r2SCAN+rVV10 predicts that LaNi2SbN (space group Cmcm) has a near-Fermi-level density of states (DOS, window half-width ≈ 0.4 eV) of 0.640 states/eV per atom.

DFT (r2SCAN) gives neutral antisite magnesium on the indium sublattice in Mg₂InN (space group R3̄m) (cell size N_atoms = 28) a near-Fermi-level density of states (DOS, window half-width ≈ 0.4 eV) of 0.231 states/eV per atom.

hybrid DFT (HSE06) predicts that As (space group C2/m) has a near-Fermi-level density of states (DOS, window half-width ≈ 0.4 eV) of 0.354 states/eV per atom.

WC predicts that BaHfAs2 (space group P63/mmc) has a near-Fermi-level density of states (DOS, window half-width ≈ 0.4 eV) of 0.201 states/eV per atom.